With MACE-MPA-0 (machine-learned potential), we obtain for BaNiIn [P63/mmc] an elastic tensor component C11 of 46.92 GPa, an elastic tensor component C12 of 52.96 GPa, an elastic tensor component C13 of 14.17 GPa, an elastic tensor component C33 of 42.63 GPa and an elastic tensor component C44 of 14.06 GPa.
Calculations on WRuAg2 [I-4m2] with PET-OMat-S (machine-learned potential) (remark: doubtful: the cell is unstable against strain in DFT) yield an elastic tensor component C11 of 88.22 GPa, an elastic tensor component C12 of 302.3 GPa, an elastic tensor component C13 of 142.5 GPa, an elastic tensor component C33 of 271.5 GPa and an elastic tensor component C44 of 63.48 GPa.
With SOGGA11, we obtain for NiSnP [F-43m] (remark: doubtful: the cell is unstable against strain in DFT) an elastic tensor component C11 of 131.0 GPa, an elastic tensor component C12 of 85.44 GPa and an elastic tensor component C44 of -18.11 GPa.
With PET-OMAD-S (machine-learned potential), we obtain for SbAsO4 [I41/a] an elastic tensor component C11 of 175.2 GPa, an elastic tensor component C12 of 177.5 GPa, an elastic tensor component C13 of 94.25 GPa, an elastic tensor component C33 of 171.8 GPa and an elastic tensor component C44 of -63.39 GPa.
With PBEsol, we obtain for PdAu2InSb [P3m1] (remark: doubtful: the cell is unstable against strain in DFT) an elastic tensor component C11 of 118.7 GPa, an elastic tensor component C12 of 118.8 GPa, an elastic tensor component C13 of 100.6 GPa, an elastic tensor component C33 of 84.55 GPa and an elastic tensor component C44 of 23.80 GPa.
Calculations on AgZnGa6 [P4/mmm] with PET-OMat-S (machine-learned potential) yield an elastic tensor component C11 of 43.35 GPa, an elastic tensor component C12 of 51.01 GPa, an elastic tensor component C13 of 44.43 GPa, an elastic tensor component C33 of 53.63 GPa and an elastic tensor component C44 of 0.62 GPa.
With PET-OMat-S (machine-learned potential), we obtain for RhTi3 [Pm-3m] (remark: doubtful: the cell is unstable against strain in DFT) an elastic tensor component C11 of 129.5 GPa, an elastic tensor component C12 of 161.4 GPa and an elastic tensor component C44 of -30.02 GPa.
Calculations on Pd3CuZn2 [P4/mmm] with HSE06 (remark: doubtful: the cell is unstable against strain in DFT) yield an elastic tensor component C11 of 141.5 GPa, an elastic tensor component C12 of 167.8 GPa, an elastic tensor component C13 of 126.1 GPa, an elastic tensor component C33 of 194.8 GPa and an elastic tensor component C44 of 72.31 GPa.
With MACE-MPA-0+D3(BJ) (machine-learned potential), we obtain for K7TaO6 [R3] (remark: doubtful: the cell is unstable against strain in DFT) an elastic tensor component C11 of -10.14 GPa, an elastic tensor component C12 of 92.87 GPa, an elastic tensor component C13 of 29.94 GPa, an elastic tensor component C33 of 64.22 GPa and an elastic tensor component C44 of 12.42 GPa.
Calculations on Li5Cl4F [R-3m] with PET-MAD-S 1.6 (machine-learned potential) (remark: doubtful: the cell is unstable against strain in DFT) yield an elastic tensor component C11 of 47.00 GPa, an elastic tensor component C12 of 48.96 GPa, an elastic tensor component C13 of 18.93 GPa, an elastic tensor component C33 of 71.07 GPa and an elastic tensor component C44 of 20.95 GPa.
With PBEsol, we obtain for HfMnPtRh [F-43m] (remark: doubtful: the cell is unstable against strain in DFT) an elastic tensor component C11 of 121.2 GPa, an elastic tensor component C12 of 223.3 GPa and an elastic tensor component C44 of 83.33 GPa.
Calculations on Rb5LiSOTe [P4mm] with PBEsol yield an elastic tensor component C11 of 27.05 GPa, an elastic tensor component C12 of 5.46 GPa, an elastic tensor component C13 of 11.14 GPa, an elastic tensor component C33 of 26.92 GPa and an elastic tensor component C44 of -1.72 GPa.
Calculations on LaCuAu2 [I4/mmm] with PET-OMat-S (machine-learned potential) (remark: doubtful: the cell is unstable against strain in DFT) yield an elastic tensor component C11 of 21.30 GPa, an elastic tensor component C12 of 137.8 GPa, an elastic tensor component C13 of 76.83 GPa, an elastic tensor component C33 of 82.70 GPa and an elastic tensor component C44 of -59.31 GPa.
Calculations on KLaIn2I6 [R3] with PET-OMAD-S+D3(BJ) (machine-learned potential) (remark: doubtful: it relaxed to a cell whose proportions differ from the given one's by over 8%) yield an elastic tensor component C11 of 16.66 GPa, an elastic tensor component C12 of 22.99 GPa, an elastic tensor component C13 of 13.36 GPa, an elastic tensor component C33 of 12.93 GPa and an elastic tensor component C44 of 1.60 GPa.
Calculations on V2NbMo [P4/mmm] with MACE-MPA-0 (machine-learned potential) yield an elastic tensor component C11 of 309.7 GPa, an elastic tensor component C12 of 128.1 GPa, an elastic tensor component C13 of 123.9 GPa, an elastic tensor component C33 of 293.3 GPa and an elastic tensor component C44 of -0.76 GPa.
Calculations on Na6AgAuO2 [P-6m2] with PBEsol yield an elastic tensor component C11 of 24.10 GPa, an elastic tensor component C12 of 10.15 GPa, an elastic tensor component C13 of 2.11 GPa, an elastic tensor component C33 of 56.28 GPa and an elastic tensor component C44 of -4.79 GPa.
With PET-OMat-S (machine-learned potential), we obtain for YLaInSn [F-43m] (remark: doubtful: the cell is unstable against strain in DFT) an elastic tensor component C11 of 46.12 GPa, an elastic tensor component C12 of 55.58 GPa and an elastic tensor component C44 of 23.88 GPa.
With MACE-MPA-0 (machine-learned potential), we obtain for HfNb2 [P-6m2] an elastic tensor component C11 of 197.6 GPa, an elastic tensor component C12 of 131.1 GPa, an elastic tensor component C13 of 115.1 GPa, an elastic tensor component C33 of 204.8 GPa and an elastic tensor component C44 of -7.17 GPa.
Calculations on Hf3InN [Pm-3m] with HISS yield an elastic tensor component C11 of 108.8 GPa, an elastic tensor component C12 of 185.8 GPa and an elastic tensor component C44 of 20.46 GPa.
With PBEsol, we obtain for ScNb2Si [P4/mmm] (remark: doubtful: the cell is unstable against strain in DFT) an elastic tensor component C11 of 164.7 GPa, an elastic tensor component C12 of 194.4 GPa, an elastic tensor component C13 of 87.77 GPa, an elastic tensor component C33 of 237.2 GPa and an elastic tensor component C44 of 63.42 GPa.
With r2SCAN, we obtain for PbBi2SnO6 [R3] (remark: doubtful: the cell is unstable against strain in DFT) an elastic tensor component C11 of 121.9 GPa, an elastic tensor component C12 of 129.7 GPa, an elastic tensor component C13 of 41.36 GPa, an elastic tensor component C33 of 59.81 GPa and an elastic tensor component C44 of 11.12 GPa.
With MACE-MPA-0 (machine-learned potential), we obtain for W5Ru3 [P4/mmm] (remark: doubtful: the cell is unstable against strain in DFT) an elastic tensor component C11 of 230.3 GPa, an elastic tensor component C12 of 332.4 GPa, an elastic tensor component C13 of 270.5 GPa, an elastic tensor component C33 of 410.0 GPa and an elastic tensor component C44 of 107.8 GPa.
Calculations on Cd5Ag [P4/mmm] with MACE-MPA-0 (machine-learned potential) yield an elastic tensor component C11 of 50.11 GPa, an elastic tensor component C12 of 43.30 GPa, an elastic tensor component C13 of 35.70 GPa, an elastic tensor component C33 of 55.46 GPa and an elastic tensor component C44 of -4.21 GPa.
Calculations on RhIn6 [P4/mmm] with SevenNet-0 (machine-learned potential) (remark: doubtful: it relaxed to a cell whose proportions differ from the given one's by over 8%) yield an elastic tensor component C11 of 66.61 GPa, an elastic tensor component C12 of 48.34 GPa, an elastic tensor component C13 of 43.88 GPa, an elastic tensor component C33 of 57.81 GPa and an elastic tensor component C44 of -5.24 GPa.
With WC, we obtain for LiRbTe [F-43m] (remark: doubtful: the cell is unstable against strain in DFT) an elastic tensor component C11 of 28.22 GPa, an elastic tensor component C12 of 10.98 GPa and an elastic tensor component C44 of -14.19 GPa.
Calculations on K2CdSiSe4 [I-4] with PET-OMat-S+D3(BJ) (machine-learned potential) yield an elastic tensor component C11 of 55.08 GPa, an elastic tensor component C12 of 21.57 GPa, an elastic tensor component C13 of 18.11 GPa, an elastic tensor component C33 of 22.97 GPa and an elastic tensor component C44 of 9.20 GPa.
With MACE-MPA-0 (machine-learned potential), we obtain for Ag2SnH6 [P-3m1] (remark: doubtful: the cell is unstable against strain in DFT) an elastic tensor component C11 of -15.84 GPa, an elastic tensor component C12 of 73.68 GPa, an elastic tensor component C13 of 2.55 GPa, an elastic tensor component C33 of 17.68 GPa and an elastic tensor component C44 of -10.55 GPa.
With PBEsol, we obtain for Ca2AgGaTe4 [I-42m] (remark: doubtful: the cell is unstable against strain in DFT) an elastic tensor component C11 of 35.63 GPa, an elastic tensor component C12 of 32.49 GPa, an elastic tensor component C13 of 31.80 GPa, an elastic tensor component C33 of 52.39 GPa and an elastic tensor component C44 of -5.92 GPa.
Calculations on Sc4Ta4Sn3Ge [I4mm] with PET-OMat-S (machine-learned potential) (remark: doubtful: the cell is unstable against strain in DFT) yield an elastic tensor component C11 of 223.8 GPa, an elastic tensor component C12 of 17.65 GPa, an elastic tensor component C13 of 62.16 GPa, an elastic tensor component C33 of 198.6 GPa and an elastic tensor component C44 of 42.36 GPa.
Calculations on In2ZrF6 [P-3m1] with LDA yield an elastic tensor component C11 of 17.53 GPa, an elastic tensor component C12 of 36.01 GPa, an elastic tensor component C13 of 8.50 GPa, an elastic tensor component C33 of 15.45 GPa and an elastic tensor component C44 of 23.24 GPa.
With PBEsol, we obtain for LiN3 [R-3m] (remark: doubtful: the cell is unstable against strain in DFT) an elastic tensor component C11 of 57.94 GPa, an elastic tensor component C12 of 18.77 GPa, an elastic tensor component C13 of 17.52 GPa, an elastic tensor component C33 of 166.2 GPa and an elastic tensor component C44 of -16.76 GPa.
Calculations on Sr2MnSnO6 [I4/m] with PBEsol (remark: doubtful: the cell is unstable against strain in DFT) yield an elastic tensor component C11 of 285.1 GPa, an elastic tensor component C12 of 102.4 GPa, an elastic tensor component C13 of 111.7 GPa, an elastic tensor component C33 of 302.8 GPa and an elastic tensor component C44 of -157.2 GPa.